Simulation summary

orthorhombic NbWMo6 [Pmmm], (2,2) superlattice by PBE → average distance d_avg from Nb to the 8 nearest atoms 2.775 Å